Formula & Symmetry & Case & measured & Functional & Remark & Result \\
\hline
the aqueous oxidation of the Si-Si bond of Si(OH)-Si across the dimer of a nine-atom cage cut from Si(100) and capped with H (a cluster model of silicon) by peracetic acid & - & 3 further explicit waters, etchant at 1 mol/L, multistep oxidation & - & PBE0-D3(BJ)/SMD//B3LYP-D4 & this method missed its lab check; the change with temperature is unreliable & decadic logarithm of the Eyring–Polanyi rate per bond in s⁻¹ at 80 °C with etchant at 1 mol dm⁻³ 0.6 \\
OH-terminated amorphous HfO2 (6.7 OH nm⁻²) & - & reaction RuCpEt(CO)2 → Ru(C5H5)(CO)2* + Et* (RuCpEt(CO)2 = dicarbonyl(cyclopentadienyl)(ethyl)ruthenium), cell footprint 1.19 nm² & - & r2SCAN+rVV10 & one patch of a glass that a learned potential made & bond distance of the new Ru-O bond in the final state 2.12 Å; bond distance of the new C-Hf bond in the final state 2.33 Å \\
amorphous Si3N4 with NH2 and NH surface densities of 4.3 and 4.3 nm⁻² & - & etch step (*N)2SiF2 + H2O(g) → (*N)SiF2(OH) + *NH (H2O breaking the Si-N back bond; once the site has reacted with 1 HF), Si site with initial bond lengths Si-F 1.59, 1.61 Å and Si-N 1.73, 1.75 Å, breaking the 1.73 Å bond, 1.16 nm² cell & - & HSE06-D3(BJ)//r2SCAN+rVV10 & r2SCAN+rVV10 missed its lab check on barriers; its edge-sharing tetrahedra may be unusually reactive; one patch of a glass that a learned potential made; one site of one small amorphous model; the surface is metastable, as it has a lower form & barrier height ΔE‡ above the adsorbed pre-reaction complex 1.71 eV; relative TS energy (separated reactants = 0) 1.22 eV; activation energy of the reverse reaction 0.52 eV \\
SiMe3(NHSiMe3) adsorbed on fluorinated wurtzite ZnO(10-10), with 11.9 F per nm² & - & undissociated, 0.50 molecules/nm² & - & r2SCAN+rVV10 & the surface is metastable, as it has a lower form; a bond of the surface opens & net charge of the adsorbed species by Bader partitioning 0.23 e; vacuum energy level shift on adsorption -1.15 eV \\
hydroxylated α-cristobalite SiO2(101) with 4.9 single silanols per nm² & - & reaction O-SiH(NMe2)2* + H2O2 → O-Si(NMe2)2(OH)* + H2O (oxidant's insertion; following O-H* + SiH(NMe2)3 → O-SiH(NMe2)2* + HNMe2; the grafted Si is bonded to one O of the surface), cell cross-section 1.63 nm² parallel to the surface & - & r2SCAN+rVV10 & - & product-state bond length of the newly formed Si–O bond 1.64 Å; product-state bond length of the newly formed H–O bond 0.96 Å \\
cyclo[CH2CH2CH2CH2CH2](ads) → cyclo[CH2CH2CH2CH2CH](ads) + H(ads) over Al-terminated Al3Ti (110) & - & - & - & r2SCAN+rVV10//rev-vdW-DF2 & not checked against measurements & reaction energy relative to isolated adsorbed species, without coadsorbate interactions 0.58 eV \\
hydrogen ad-atom on a free-standing SnO sheet one layer thick & - & - & - & rev-vdW-DF2 & an unsure charge correction; such values missed their lab check & ε(-/2-) − E_v 3.97 eV; E_c − ε(-/2-) -0.92 eV; CTL (-1/-2) w.r.t. vacuum -1.61 eV \\
CH3I* → CH3* + I* on Co/Si-terminated CoSi(100) & - & - & - & harmonic transition-state theory on rev-vdW-DF2 & this method missed its lab check on barriers & log10(k_f/s⁻¹) at 200 °C 7.4; log10(k_f/s⁻¹) at 300 °C 8.2; log10(k_f/s⁻¹) at 400 °C 8.8; base-10 logarithm of the per-site reverse rate constant in s⁻¹ at 300 °C and unit coverages -0.3; base-10 logarithm of the reactive sticking coefficient at 300 °C 0.0 \\
AlCl4 adsorbed on the (110) facet of Al3Ta with Al as the terminating layer & - & - & - & rev-vdW-DF2 & - & smallest bond length between Al of the adsorbate and Ta of the surface 2.76 Å; minimum Al-Al bond length between adsorbate and surface 2.96 Å; smallest bond length between Cl of the adsorbate and Al of the surface 2.35 Å; length of the longest Al-Cl bond within the adsorbed species 2.43 Å \\
monoclinic As2Se3 & #12 & ruthenium interstitial, growth conditions chosen to minimise the dopant's formation energy, Ru chemical potential -1.42 eV referenced to the element & - & r2SCAN+rVV10 with HSE06 band edges & a lower state may be missing; the defect may not keep this charge in a larger cell; not checked against measurements & formation energy at the VBM for charge state +4 1.28 eV \\
hexagonal Ru & #194 & interstitial oxygen diffusion, ∥ [001] (fastest axis), P_H2O = P_H2 = 1 bar, dilute behavior assumed, formation of compound phases excluded & - & r2SCAN+rVV10 + harmonic transition-state theory on rescaled r2SCAN geometries and vibrations & the same calculation in r2SCAN missed its lab check on diffusivities; reaching this path from the most stable site may cost more & base-10 logarithm of the permeability in atoms per meter per second at 100 °C -41.7; base-10 logarithm of the permeability in atoms per meter per second at 400 °C -14.1; base-10 logarithm of the permeability in atoms per meter per second at 800 °C -1.2 \\
trisilylamine adsorbed on TiN(111), with a full layer of O in the places of the next N, and H on one O in three & - & undissociated, 1.08 molecules/nm² & - & r2SCAN+rVV10 & an idealized termination & surface distortion energy 0.02 eV; ΔE_def of the adsorbate 0.11 eV; interaction energy of the deformed adsorbate and surface -0.80 eV; E_ads,nl (nonlocal dispersion part of the adsorption energy) -0.43 eV \\
substitutional F on the Se site in freestanding 2H-MoSe2 monolayer & - & - & - & r2SCAN+rVV10 & not checked against measurements & neutral defect formation energy referenced to F2 gas and solid Se -0.86 eV \\
SiClF adsorbed on the (110) facet of Mo5Si3 with Si as the terminating layer & - & - & - & rev-vdW-DF2 & - & smallest bond length between Si of the adsorbate and Mo of the surface 2.50 Å; F–Si bond length in the adsorbate 1.62 Å; Si–Cl bond length in the adsorbate 2.09 Å \\
L12 Al3Sc Σ5 (310)[001] symmetric tilt boundary with Si replacing Al & - & GB solute coverage = 0.95 atoms nm⁻² & - & r2SCAN + Landauer transport & this method missed its lab check on pure metals' clean boundaries; may not be converged & solute-induced increase in specific grain boundary resistance 0 fΩ m²; RA 1.79 fΩ m²; mean probability of electron backscattering at the interface 50.9 %; area-normalised Landauer conductance, G/A 0.2844 ×10¹⁵ S/m² \\
fluorinated anatase TiO2(001), with 4.7 terminal F per nm² & - & etch step HF(g) → F (on 1 Ti) + H (on 1 O) (HF splitting its H-F bond, starting over Ti and O), simulation cell with a 1.28 nm² cross-section parallel to the surface & - & transition-state theory on rev-vdW-DF2//r2SCAN+rVV10 & not checked against measurements & log10 of the gas-surface reaction rate per open site in s⁻¹ at 1 Torr and 250 °C, gas phase as the initial state 4.8; log10 of the gas-surface reaction rate per open site in s⁻¹ at 1 Torr and 600 °C, gas phase as the initial state 4.2 \\
gas-phase reaction of Mo(CO)5 with SiH4 giving the oxidative-addition product MoH(SiH3)(CO)5 & - & - & - & ωB97X-D3(BJ) & a species has a lower, rearranged form & charge on the molybdenum centre in the product by Hirshfeld partitioning 0.17 e \\
amorphous InGaZnO4 cooled from the melt at 3 K/ps & - & Ga atom (bonded to 5 O; 3.95 Å from the defect) at an O vacancy (charge 0; the missing O was bonded to 1 In, 1 Ga and 2 Zn; nearest metals Zn at 1.7 Å, Ga at 1.8 Å, Zn at 2.3 Å, In at 2.4 Å and Zn at 2.9 Å) & - & DFT-r2SCAN & such values missed their lab check; a learned potential made the glass & C_Q(⁷¹Ga) -13.4 MHz; quadrupole asymmetry parameter η 0.38 \\
cubic Ir & #225 & Ru replacing Ir at the coherent twin interface with (111) twin plane & - & RPBE on r2SCAN geometries & not checked against measurements & segregation energy at the site closest to the fault plane (negative = bound) -0.038 eV \\
clean Al0.5Ga0.5As(110) & - & reaction Ga(CH3)3(g) → Ga(CH3)2* + CH3* (dissociative adsorption; Ga(CH3)2 goes to the As atom and CH3 to the Ga atom) at two bonded surface atoms (bare Ga and bare As), 1.36 nm² cell & - & ωB97M-V//r2SCAN+rVV10 & not checked against measurements; one random arrangement of the alloy & reaction energy ΔE, separated reactants → product -1.48 eV \\
tetragonal Al2Cu & #140 & aluminum-on-copper antisite & - & PBEsol + defect scattering theory & not checked against measurements & Δρ_0,avg/c in the dilute limit 1.25 μΩ cm per at.% \\
cubic CeO2 & #225 & cubic fluorite phase & a = 5.41 Å (fluorite, X-ray diffraction) & DFT-r2SCAN & - & cell length a 5.440 Å \\
SiF4 adsorbed on the (111) facet of CoSi2 with Si as the terminating layer & - & - & - & optB88-vdW//rev-vdW-DF2 & the same calculation in rev-vdW-DF2 missed its lab check & adsorption energy ΔE_ads (exothermic negative) -0.28 eV; E_form (ref. HF(g), SiH4(g), H2(g)) -5.64 eV \\
Cu(111) surface reaction AlH3(N(CH3)3) → AlH3 + N(CH3)3 (all species adsorbed) & - & - & - & harmonic transition-state theory on rev-vdW-DF2 & this method missed its lab check on barriers; it probably has a faster way to split & log10(k_f/s⁻¹) at 200 °C 6.1; log10(k_f/s⁻¹) at 300 °C 7.4; log10(k_f/s⁻¹) at 400 °C 8.3; base-10 logarithm of the per-site reverse rate constant in s⁻¹ at 300 °C and unit coverages 10.1; base-10 logarithm of the reactive sticking coefficient at 300 °C 0.0 \\